DFT results

An O atom (bonded to 2 In, 1 Ga and 1 Zn; 3.16 Å from the defect) (the lower in coupling of 2 such) at an O vacancy holding one H (charge -1; as H on metal; the missing O was bonded to 1 Ga and 3 Zn; nearest metals Zn at 1.8 Å, Zn at 1.9 Å, Zn at 2.0 Å, Ga at 3.0 Å and In at 3.3 Å) in amorphous InGaZnO4 (a-InGaZnO4) was studied in LAK on r2SCAN geometries (remark: such values missed their lab check; a learned potential made the glass; it may ionize in a larger cell; metals trap two of the electrons, and in HSE06 such forms are almost never as stable as charge +1), where its nuclear quadrupole coupling constant C_Q of ¹⁷O equals -2.78 MHz.